DFT results

1. MgRh4Zn3 (R-3m), neutral Rh-on-Mg antisite, 32-atom cell, from the pure elements: SOGGA11 (remark: doubtful: it includes the strain energy of another functional's geometry) formation energy 1.3 eV
2. Ag2CuAl2 (Imm2), neutral Ag-on-Al antisite (next to 2 Ag, 6 Al and 4 Cu), 35-atom cell, from the pure elements: r2SCAN (remark: doubtful) formation energy 0.4 eV
3. NbW6Mo (P4/mmm), neutral Vac_W defect (site 3 of 3), 32-atom cell, from the pure elements: N12 (remark: doubtful: it includes the strain energy of another functional's geometry) formation energy 3.9 eV
4. Sr2LaSbO6 (P21/c), neutral Vac_Sb defect, 40-atom cell, from the pure elements: PBEsol (remark: doubtful: the cell isn't fully relaxed) formation energy 12.8 eV